According to GW (G₀W₀@PBE), cubic antiperovskite Ca3NP has a calculated E_g^dir of 1.813 eV.

According to LAK, GeSi2O6 [C222, #21] (+0.5% [010] uniaxial strain) has a calculated E_g^dir of 4.921 eV.